DFT results

ωB97M-V//ωB97X-D3(BJ) predicts that the gas-phase dissociative electron attachment e⁻ + SnMe3Ph → SnMe2Ph⁻ + CH3 (remark: not checked against measurements) has a thermochemical threshold energy at 0 K of 1.15 eV.

r2SCAN molecular dynamics gives the recoil ejection of SiF from the surface of Si(100)-(2×1):Cl surface (one Cl per dimer atom) after substitution of F for Cl at 6.8 sites/nm² (single trajectory, recoil energy 8.553 eV, whole SiF group kicked along the outward surface normal, 3 Si–Si bonds to the surface, group's Si atom 1.51 Å below the topmost atom, 1.18 nm² cell, 0 K) a greatest force pulling the SiF back of 4.66 eV/Å, a rise of the SiF at the greatest force of 1.11 Å, an angle of its flight from the normal (as the SiF comes clear) of 23 degrees, a kinetic energy of its lateral motion (as the SiF comes clear) of 0.16 eV, a kinetic energy of its rotation and vibration (as the SiF comes clear) of 0.16 eV and a kinetic energy of the slab (as the SiF comes clear) of 0.79 eV.

RPBE predicts that Cl substituting for Rh at the Σ5 (310)[001] symmetric tilt grain boundary in CsCl-type RhAl (one solute atom per 0.84 nm²) (remark: not checked against measurements) has a Rice-Wang change in the work of separation per solute atom (negative if embrittling) (solute at its most stable site on either fracture surface) of -4.00 eV.

rev-vdW-DF2 gives Ru(EtCp)2 adsorbed on bare Ir(111) (coverage 0.98 per nm², reacted: split into RuC14H17 (on Ir) and H (on Ir), 4 Ru-C, 1 C-C and 1 C-H bonds opened) (remark: the same calculation in r2SCAN+rVV10 missed its lab check; other products may be lower) a reactive adsorption energy from the gas (negative if exothermic) of -3.35 eV.

r2SCAN on r2SCAN+rVV10 geometries predicts that a surface O atom (bonded to H and 3 Ti; donating an H bond to O, donating an H bond to S; 0.1 Å below the adsorbate-free surface's top heavy atom) beside reacted MeSO3H (split into CH3O3S (with no bond to the surface) and H (on O)) on TiN(111) slab capped by a complete O plane in place of the next N plane, with one O–H bond per three capping O atoms (coverage = 1.08/nm2) (remark: an idealized termination; other products may be lower) has a Bader charge of O (ground state) of -1.34 e and a Bader charge of O (with the core hole, counting its charge) of -0.84 e.

r2SCAN+rVV10 gives the reaction In(NMe2)* + 2 F* → In vacancy + InF2(NMe2)(g) at a top In atom (originally bonded to 3 O and 3 F) on fluorinated In$_2$O$_3$(111) surface of the bixbyite phase at a F coverage of 3.4 nm⁻² (1.78 nm² slab cell) (remark: not checked against measurements) a desorption energy of the etch product of 6.23 eV.

harmonic transition-state theory on optB88-vdW//rev-vdW-DF2 gives the reaction Mo(C6H6)* → Mo* + C6H6* on Mo/N-terminated β-Mo2N(001) (remark: the same calculation in rev-vdW-DF2 missed its lab check on barriers; DFT didn't follow the whole path) a log10 of the forward rate constant in s⁻¹ (200 °C) of 6.4, a log10 of the forward rate constant in s⁻¹ (300 °C) of 7.3, a log10 of the forward rate constant in s⁻¹ (400 °C) of 7.9 and a log10 of the backward rate constant in s⁻¹ (300 °C, per site at unit coverages) of 5.9.

RPBE//rev-vdW-DF2 gives formation of cyclo[C(CH$_2$CH$_3$)(SiH$_2$)CHCHCHCH]* and H* from cyclo[C(CH$_2$CH$_3$)(SiH$_3$)CHCHCHCH]* on the NiSi(111) facet with Ni/Si termination (remark: no saddle, as the path falls straight to the products) an energy of the proposed path's top above the adsorbed reactant of 0.08 eV and an energy of the proposed path's top relative to the gas-phase reactant of -0.05 eV.

PBEsol predicts that polar orthorhombic (Pca21) HfO2 with N on 3.12% of the anion sites and compensating vacancies on 1.56% of the O sites ((111) film at 0% biaxial strain, Hf32O61N2 cell, single domain, axis 1 the long one and 3 along the polarization as counted from fluorite) (remark: not checked against measurements) has a piezoelectric constant d33,f of a clamped film (along its normal) of -1.39 pm/V.

r2SCAN ΔSCF on r2SCAN+rVV10 geometries predicts that a C atom (in C8H24N4Ta; bonded to 3 H and N; one of 8 alike) of reacted Ta(NMe2)5 (split into C8H24N4Ta (on Ru) and C2H6N (on Ru)) on clean Ru(0001) (coverage = 0.99/nm2) (remark: not checked against measurements; other products may be lower) has a core-level C 1s binding-energy shift (relative to C bonded to 3 H and N in gaseous Ta(NMe2)5, after adding the adsorbate-free surface's work function) of 0.17 eV, an initial-state part of the C 1s shift (relative to C bonded to 3 H and N in gaseous Ta(NMe2)5, after adding the adsorbate-free surface's work function) of 2.21 eV and a final-state (screening) part of the C 1s shift (relative to C bonded to 3 H and N in gaseous Ta(NMe2)5, after adding the adsorbate-free surface's work function) of -2.04 eV.

r2SCAN on r2SCAN+rVV10 geometries gives an unsupported (-111) nanosheet comprising 5 cationic layers of m-ZrO$_2$ (P21/c) (1 HCl adsorbed on each surface per 44 Å² cell) (remark: not checked against measurements) a surface energy (mean of both faces, relative to the crystal and free HCl at 0 K) of 0.4 J/m², an energy relative to the bulk monoclinic (P21/c) phase and free HCl at 0 K of 122.5 meV per cation and an energy change from the bare film (per HCl taken up, negative if favorable) of -1.933 eV.

scalar-relativistic r2SCAN predicts that a free pair of neutral neon and gallium atoms (for the lowest state found, signed by the polarity of the gallium end) has a dipole moment (0.45 Å apart) of 1.23 D, a dipole moment (0.5 Å apart) of 0.25 D, a dipole moment (0.6 Å apart) of 1.13 D, a dipole moment (0.7 Å apart) of -3.16 D, a dipole moment (0.8 Å apart) of -3.94 D and a dipole moment (0.9 Å apart) of -4.09 D.

RPBE//r2SCAN+rVV10 gives the reaction OH* + CF3COOH → O2CCF3* + H2O (surface group's replacement) on SiO$_2$(101) surface (α-cristobalite) bearing 4.9 OH/nm² as single silanols (in-plane supercell area 1.63 nm²) (remark: not checked against measurements) an adsorption energy before reaction (negative if bound) of -0.19 eV, a reaction energy (from the separated reactants to the separated products) of 0.28 eV, a reaction energy (from the separated reactants to the separated products, at the best site found) of 0.24 eV, a reaction energy (from the separated reactants to the adsorbed products, before desorption) of 0.24 eV and a desorption energy of the gaseous product of 0.04 eV.

ωB97M-V//ωB97X-D3(BJ) gives the gas-phase dissociation MoCp(CO)2(NO) → Mo(CO)2(NO) + Cp (remark: not checked against measurements; the double hybrid and the other functionals disagree) a bond dissociation energy at 0 K of 5.12 eV.

B2GP-PLYP-D3(BJ)//ωB97X-D3(BJ) predicts that the gas-phase dissociative electron attachment e⁻ + HfCp2Me2 → HfCp2Me⁻ + CH3 (remark: not checked against measurements) has a thermochemical threshold energy at 0 K of 2.69 eV.

PBE0-D3(BJ) gives the gas-phase reaction CH3CH(CH3)OH → CH3CHCH2 + H2O (remark: not checked against measurements) a reaction enthalpy at 298 K of 64.9 kJ/mol and a reaction entropy at 298 K and 1 bar of 149 J/(mol K).

LAK on r2SCAN geometries gives an In atom (bonded to 5 O; 3.83 Å from the defect) at interstitial H (charge +1; as a hydroxyl; nearest metals Ga at 2.5 Å, Ga at 2.6 Å, In at 2.6 Å, Ga at 2.9 Å and Zn at 3.1 Å) in InGaZnO$_4$ in the amorphous state (remark: such values missed their lab check, which had only other elements; a learned potential made the glass) a quadrupole coupling C_Q of ¹¹⁵In of 207 MHz.

ωB97M(2)//PBE0-D3(BJ) gives the gas-phase reaction Sc(NEtMe)3 → Sc(NHMe)(NEtMe)2 + C2H4 (remark: not checked against measurements) a reaction enthalpy at 298 K of 85.2 kJ/mol.

ωB97X-D3(BJ) predicts that gaseous GaMe2(NMe3)⁺ (singlet, cation of: dimethyl(trimethylamine)gallium) has a Hirshfeld charge on the Ga atom of 0.62 e, a Hirshfeld charge on each methyl ligand of -0.05 e and a Hirshfeld charge on the trimethylamine ligand of 0.49 e.

RPBE//rev-vdW-DF2 gives Mo(CO)4(a) → Mo(CO)3(a) + CO(a) on the molybdenum (110) surface (remark: this method puts whole depositions too far uphill) a reaction energy (each species adsorbed separately) of -0.47 eV.

LAK + Boltzmann transport with a constant mean free path predicts that tetragonal CaPd$_2$Ge$_2$ (I4/mmm) (r²SCAN geometry) (remark: not checked against measurements) has a transverse orbital magnetoresistance Δρ/ρ (averaged over three axes, with field times mean free path at 100 T nm) of 1.2 %, a transverse orbital magnetoresistance Δρ/ρ (averaged over three axes, with field times mean free path at 1000 T nm) of 35 %, a longitudinal orbital magnetoresistance Δρ/ρ (averaged over three axes, with field times mean free path at 100 T nm) of 0.69 % and a longitudinal orbital magnetoresistance Δρ/ρ (averaged over three axes, with field times mean free path at 1000 T nm) of 17 %.

G0W0 from r2SCAN + r2SCAN relaxation energies predicts that nitrogen on the fluorine site in alpha-AlF$_3$ (R-3c) (remark: an unsure finite-size correction; the host's gap may be too narrow; not converged with the cell's size; not checked against measurements) has a transition level above valence band (-1/-2) of 11.82 eV.

r2SCAN predicts that an O atom (bonded to 1 In, 1 Ga and 1 Zn; 3.91 Å from the defect) at an O vacancy holding one H (charge -1; as H on metal; the missing O was bonded to 1 In and 2 Ga; nearest metals In at 1.6 Å, Ga at 1.7 Å, Ga at 2.0 Å, Zn at 3.4 Å and In at 3.8 Å) in a-InGaZnO (In:Ga:Zn = 1:2:1) (remark: not checked against measurements; a learned potential made the glass; metals trap two of the electrons, and in HSE06 such forms are almost never as stable as charge +1; without the cell's charged background, about 0.2 eV higher per unit of positive charge; with the core hole its sign may differ) has an initial-state O 1s binding-energy shift (relative to its element's mean in the defect-free film) of -0.20 eV and an initial-state O 1s binding-energy shift (relative to the same atom without the defect) of -0.13 eV.

a mean-field microkinetic model on rev-vdW-DF2 (worse than guessing on published processes) predicts that thermal ALD of WSi2 on Si-terminated tetragonal WSi2(112) from WBr5, then SiH4, then H2 (doses: 10 Pa for 2 s then 100 Pa for 10 s then 100 Pa for 10 s, with 5 s purges) (remark: this model missed its lab check; growth from the precursor alone may be false; some by-products' volatility is assumed; whether it grows is reversed if a metal atom can join or leave the film with one halogen; saturation is unsure, as dense layers rebuild the surface; by-products leave only because the model's crowding weakens their binding; self-limited growth; the amount may depend on the film's assumed reach) has a net Si growth per cycle (300 °C) of 7.7 atoms/nm², a net W growth per cycle (300 °C) of 3.9 atoms/nm², a net Si growth per cycle (400 °C) of 10 atoms/nm² and a net W growth per cycle (400 °C) of 5.1 atoms/nm².